Calculations on a surface Cu atom (bonded to 9 Cu, and to F of the adsorbate; level with the adsorbate-free surface's top heavy atom; one of 3 alike) beside reacted ClF (split into F (on Cu) and Cl (on Cu)) on adsorbate-free Cu (111) facet (coverage 1.14 per nm²) with RPBE ΔSCF on r2SCAN+rVV10 geometries (remark: its lab check passed, but had no case like this; other products may be lower) yield a Cu 2p3/2 binding energy (referenced to the Fermi level, calibrated to one measured line) of 932.36 eV and a Cu 2p3/2 CLS relative to the substrate component of -0.45 eV.
Calculations on the gas-phase dissociation SeOF3⁺ → SeF3 + O⁺ with ωB97M-V//ωB97X-D3(BJ) (remark: not checked against measurements) yield an energy change on dissociation at 0 K of 6.07 eV.
With r2SCAN + SOC + Boltzmann transport with a constant mean free path, we obtain for Re3N (P-6m2) (r2SCAN structure) (remark: the same calculation in r2SCAN missed its lab check) a weak-field ordinary Hall coefficient at 295 K with the magnetic field along the a axis of 0.238 ×10⁻¹⁰ m³/C, an ordinary Hall resistivity per unit field ρ_H/B at 295 K for weak B along c (negative for electron-like conduction) of -1.89 ×10⁻¹⁰ m³/C and an ordinary Hall coefficient R_0 in the weak-field limit at 295 K, averaged over directions (negative for electron-like carriers) of -0.472 ×10⁻¹⁰ m³/C.
With RPBE, we obtain for TiN (titanium nitride) (Fm-3m) (in compression along [111], other stresses relaxed) a compressive true stress σ_true at 0.8% compressive strain of 3.25 GPa, a compressive true stress σ_true at 2% compressive strain of 8.18 GPa, a compressive true stress σ_true at 4% compressive strain of 16.3 GPa, a compressive true stress σ_true at 6% compressive strain of 24.4 GPa, a compressive true stress σ_true at 8% compressive strain of 32.7 GPa and a compressive true stress σ_true at 10% compressive strain of 41.3 GPa.
With r2SCAN + a Boltzmann size-effect model, we obtain for AuCu3-type YSn3 (Pm-3m) ((111) top surface, current in that plane and perpendicular to [10-1], single crystal with fully diffuse surfaces) (remark: not checked against measurements; its bulk resistivity comes from a calculation that missed its lab check; the phonons aren't converged) a resistivity at 295 K for a film thickness of 5 nm of 35.8 micro-ohm cm, a resistivity at 295 K for a film thickness of 10 nm of 31.8 micro-ohm cm and a resistivity at 295 K for a film thickness of 20 nm of 29.8 micro-ohm cm.
With ωB97X-D3(BJ), we obtain for gaseous PO2I (name: iododioxophosphorus) a zero point energy (ZPE) of 0.252 eV.
Calculations on a Ti-for-Si substitution in beta-silicon nitride (P63/m) (charge -1, spin 1/2, about Cs symmetry, nucleus: Si with 4 N at 1.67 to 1.76 Å, 2.97 Å from the atom with the most spin) with PBEsol on HSE06 geometries yield a Voronoi spin population of the atom of 0.008 electrons.
Calculations on the intermediate in the aqueous oxidation of the Si-H bond of Si(OH)-H on an edge of a ten-atom cage cut from silicon and capped with H, as on a (100) face (a cluster model of silicon) by H2O2 (3 further explicit waters, etchant at 1 mol/L, multistep oxidation; at this point: adduct) with B3LYP-D4/C-PCM yield an interatomic distance r(Si-H) for the bond to the departing group of 1.543 angstrom.
Calculations on a surface Ir atom (bonded to 9 Ir, and to C of the adsorbate; 0.2 Å above the adsorbate-free surface's top heavy atom; one of 2 alike) beside intact adsorbed W(CO)6 on adsorbate-free Ir (111) facet (coverage 0.98 per nm²) with RPBE ΔSCF on r2SCAN+rVV10 geometries (remark: its lab check passed, but had no case like this; at best metastable, as a reacted form is lower) yield an Ir 4f7/2 binding energy (referenced to the Fermi level, calibrated to one measured line) of 60.65 eV and an Ir 4f7/2 CLS relative to the substrate component of -0.16 eV.
Calculations on Al(CH3)Cl2 adsorbed on Al/Rh-terminated RhAl(110) with r2SCAN+rVV10//rev-vdW-DF2 (remark: the same calculation in rev-vdW-DF2 missed its lab check on binding energies; some starts fell apart, so it may be short-lived) yield an adsorption free energy in the harmonic approximation at 200 °C and 10 Pa of -0.79 eV, an adsorption free energy in the harmonic approximation at 300 °C and 10 Pa of -0.54 eV and an adsorption free energy in the harmonic approximation at 400 °C and 10 Pa of -0.28 eV.
With PBEsol + Landauer transport, we obtain for the fcc-Cu(111)/C2/m-Al8Mo3(010) interface (listed from the bottom up, matched at 16:1 surface cells, strained by up to 2.9%, each crystal's close-packed rows turned from the last one's by 1°) (remark: the same calculation in r2SCAN missed its lab check on sharp joins of pure metals; an idealized interface; sensitive to the cell, as the crystal has few channels) a specific resistance of 25.4 fΩ m², a R̄ (incident from bottom Cu) of 97.6 %, a R̄ (incident from the upper Al8Mo3) of 36.4 % and a Landauer–Büttiker conductance per unit area of 0.02639 ×10¹⁵ S/m².
With rev-vdW-DF2 on r2SCAN+rVV10 geometries, we obtain for the reaction Si-O + H2O → Si-OH + H-O of one molecule with one Si-O bond in densified amorphous SiO2 network (at one 1.65 Å bond picked for a low transition state, with the attacked Si bonded to 4 O, and the leaving O to 2 Si at an angle of 123° to the bond) (remark: not checked against measurements; the glass is a bond-switching model) an energy of the pre-reaction complex relative to the gas-phase molecule and the bare glass of -0.29 eV.
With rev-vdW-DF2, we obtain for the reaction Ru(chd)(CO)3* → Ru(CO)3* + chd* on Ru(0001) precovered with 1.3 chd per nm² (1.59 nm² cell, chd: 1,3-cyclohexadiene) (remark: the search may have missed a lower arrangement of the layer) a Ru–C distance in the transition state, breaking bond of 2.78 angstrom, an abs(ν_imag) at the TS, rigid slab of 117 1/cm, a transition-state net Bader charge of the adsorbate of -1.55 e and a zero-point energy contribution to the forward activation barrier of -0.20 eV.
Calculations on Y in place of Al at the 180° domain wall on (10-10) in wurtzite AlN (the zigzag inversion boundary IDB*, charge 0, one defect per 93 Å² of wall) with LDA on r2SCAN+rVV10 geometries (remark: not checked against measurements) yield a binding energy between defect and domain wall, E_b > 0 for attraction of 0.081 eV and an absolute domain-to-domain energy difference of the defect of 0.000 eV.
With r2SCAN+rVV10, we obtain for a capacitor at V = 0 (film: wurtzite GaN (0001), both electrodes: TaN (111) with N termination) (8 cation planes thick, rock-salt TaN strained to fit the film, abrupt single-domain model, at the interface that the polarization points toward) (remark: not checked against measurements; an electrode reconstructed) an area-normalised count of contacts from film gallium to electrode nitrogen of 11.4 per nm², a shortest distance from a film gallium atom to an electrode nitrogen atom of 1.94 angstrom and a mean contact distance d(Ga_film–N_electrode) of 1.94 angstrom.
Calculations on an In atom (bonded to 6 O; 3.75 Å from the defect) at an O vacancy holding one H (charge -1; as H on metal; the missing O was bonded to 2 In and 1 Zn; nearest metals Zn at 1.7 Å, In at 1.7 Å, In at 2.3 Å, Zn at 3.2 Å and In at 3.3 Å) in amorphous InGaZnO4 of low density (5.53 g/cm³) with LAK on r2SCAN geometries (remark: such values missed their lab check, which had only other elements; a learned potential made the glass; metals trap two of the electrons, and in HSE06 such forms are almost never as stable as charge +1) yield a ¹¹⁵In quadrupolar coupling constant C_Q of 221 MHz.
Calculations on CNH2 on Al-terminated Al3Ta(110) with rev-vdW-DF2 (remark: this method missed its lab check) yield a formation energy E_f with respect to gaseous CH4, NH3 and H2 of 2.03 eV.
With r2SCAN+rVV10, we obtain for an orthorhombic (Pca2_1) Hf0.5Zr0.5O2(111) ferroelectric capacitor with Ru(0001) electrodes at zero bias (6 cation planes thick, ordered alloy, hcp Ru strained to fit the film, abrupt single-domain model, polarization counted from cubic fluorite, planes counted from the interface that the polarization points away from) (remark: not checked against measurements) a local cation–anion polar displacement normal to the interface at cation plane 1 of 0.16 angstrom, a local cation–anion polar displacement normal to the interface at cation plane 2 of 0.19 angstrom, a local cation–anion polar displacement normal to the interface at cation plane 3 of 0.18 angstrom, a local cation–anion polar displacement normal to the interface at cation plane 4 of 0.18 angstrom, a local cation–anion polar displacement normal to the interface at cation plane 5 of 0.18 angstrom and a local cation–anion polar displacement normal to the interface at cation plane 6 of 0.23 angstrom.
Calculations on an O atom (bonded to 1 Ga and 2 Zn at 1.81 to 1.96 Å) in amorphous In-Ga-Zn oxide (In:Ga:Zn = 1:1:2) (defect-free, quenched sample 2) with HSE06 on r2SCAN geometries (remark: such values missed their lab check; a learned potential made the glass) yield a ¹⁷O C_Q of 5.02 MHz.
Calculations on wurtzite GaN with Zn on 16.7% of the cation sites and Ta on 8.33% of the cation sites (stress-free, one quasi-random Ga36Zn8Ta4N48 cell) with r2SCAN+rVV10 yield a crystallographic density of 6.582 g/cc, an effective polar optical phonon frequency in the plane normal to c of 524 1/cm and an effective polar phonon frequency parallel to c of 502 1/cm.
With ωB97X-D3(BJ), we obtain for the gas-phase ligand exchange Mo(CH2CHCH2)Cp(CO)2 + AlH3 → MoH(CH2CHCH2)(CO)2 + AlH2Cp an entropy change at 298 K and 1 bar from the separated reactants to the singlet activated complex of step 1 of 2 of -159.4 J/(mol K) and a ZPE contribution to ΔH‡ referenced to infinitely separated reactants (singlet channel, step 1 of 2) of 8.4 kJ mol⁻¹.
With DFT (PBEsol), we obtain for the Cu interstitial in monoclinic zirconia (in the lowest form on its migration path) (remark: not checked against measurements) a trace of the relaxation volume tensor for q = +1, E_F at the VBM of 5.3 Å^3 and a trace of the relaxation volume tensor for q = +1, E_F at the CBM of 6.2 Å^3.
Calculations on Pca2₁ ZrO2 with 3.12% Pb on cation sites, compensated by vacancies on 1.56% of O sites (stress-free, one quasi-random Zr31PbO63 cell, lowest unconstrained path found for polarization reversal in 32 formula units) with HSE06 on r2SCAN+rVV10 geometries (remark: not checked against measurements) yield a ferroelectric switching barrier of 37.6 meV per formula unit.
Calculations on an O atom (bonded to 2 In and 1 Ga; 3.64 Å from the defect) at an O vacancy holding one H (charge +1; as H on metal; the missing O was bonded to 4 In; nearest metals In at 1.9 Å, In at 2.3 Å, In at 2.3 Å, In at 2.4 Å and In at 3.8 Å) in amorphous In-Ga-Zn oxide (In:Ga:Zn = 5:1:6) with r2SCAN meta-GGA (remark: not checked against measurements; a learned potential made the glass; without the cell's charged background, about 0.2 eV higher per unit of positive charge; with the core hole its sign may differ) yield an O 1s binding energy shift in the initial-state approximation, relative to the O mean in the pristine film of -0.05 eV and a ΔE_B(O 1s, initial state) with respect to the same site in the defect-free cell of -0.25 eV.
With transition-state theory on CCSD(T)//PBE0-D3(BJ), we obtain for the gas-phase reaction AlMe2(iPr) → AlHMe2 + propene (remark: not checked against measurements) a decadic logarithm of k∞ in s⁻¹ at a temperature of 200 °C of -2.3, a decadic logarithm of k∞ in s⁻¹ at a temperature of 300 °C of 0.3 and a decadic logarithm of k∞ in s⁻¹ at a temperature of 400 °C of 2.2.
With HSE06 ΔSCF, we obtain for a Hf atom (bonded to 6 O at 2.01 to 2.81 Å; 2.0 Å from the defect's centre; 4.8 Å into the amorphous HfO2 from the interface) at an O vacancy (charge 0; 5.5 Å into the amorphous HfO2 from the interface) in a stack of a-HfO2/a-SiO2 stack (remark: atoms' shifts narrowly missed their lab check; one small model of the interface; the frozen core made Hf's shifts 21% too large in test molecules) a Hf 4f core-level shift (CLS) referenced to the same atom in the defect-free cell of -0.81 eV.
Calculations on the gas-phase reaction Rh(acac)(C2H4)2 + H2 → RhH(C2H4)2 + Hacac (acac: acetylacetonato) with transition-state theory on CCSD(T)//PBE0-D3(BJ) (remark: not checked against measurements; the saddle lies below the separated products; oxidative addition wasn't searched) yield a log10(k′/s⁻¹), with k′ the pseudo-first-order rate constant at 100 Pa co-reactant and 200 °C of -9.1, a log10(k′/s⁻¹), with k′ the pseudo-first-order rate constant at 100 Pa co-reactant and 300 °C of -6.7 and a log10(k′/s⁻¹), with k′ the pseudo-first-order rate constant at 100 Pa co-reactant and 400 °C of -5.0.
Calculations on the gas-phase ligand-exchange reaction Pt(CH3)2(CO)2 + SiH2Cl2 → Pt(CH3)Cl(CO)2 + SiH2ClCH3 with ωB97X-D3(BJ) yield a new Pt–Cl bond length in the first product of 2.30 angstrom, a Mayer bond index for the Pt-Cl bond formed in the first product of 0.77, a q_Pt (Hirshfeld, product 1) of 0.30 e, a Si-C distance (new bond, second product) of 1.86 angstrom, a BO_Mayer(Si–C) of the new bond in product 2 of 1.13 and a q_Hirshfeld(Si) in product 2 of 0.35 e.
With PBEsol on HSE06 geometries, we obtain for interstitial H in zinc-blende GaAs (F-43m) (charge 0, spin 1/2, about C3v symmetry, nucleus: H with 1 Ga at 1.68 Å and 1 As at 1.71 Å, part of the defect, 1.71 Å from the atom with the most spin) (remark: this charge is never the stable one) an isotropic ¹H HFCC a_iso of 27.0 MHz, a ¹H dipolar hyperfine coupling T (A∥ = a_iso + 2T) of 12.1 MHz and a Voronoi spin population of the atom of 0.114 electrons.
Calculations on the gas-phase dissociative electron attachment e⁻ + GaBr2I → GaBrI⁻ + Br with B2GP-PLYP-D3(BJ)//ωB97X-D3(BJ) (remark: not checked against measurements) yield a thermochemical threshold at 0 K of 0.36 eV.
With HISS, we obtain for interstitial Hf in monoclinic hafnium oxide (P21/c) (net spin 1 μB at charge +3 and 0 μB at charge +2) (remark: such values missed their lab check) an emission FWHM at 0 K for electron capture in charge state +3 of 0.42 eV.
Calculations on a boron–nitrogen divacancy in cubic boron nitride (charge +2, spin 1, about C3v symmetry, nucleus: B with 4 N at 1.56 to 1.57 Å, 3.86 Å from the atom with the most spin, mean of 6 alike) with DD-PBE0 on HSE06 geometries yield an isotropic hyperfine parameter a for ¹¹B of 0.62 MHz, a dipolar hyperfine coupling T of ¹¹B (A∥ = a_iso + 2T) of 0.41 MHz, a nuclear quadrupole coupling constant of ¹¹B of 0.08 MHz and a Voronoi spin population of the atom of 0.004 electrons.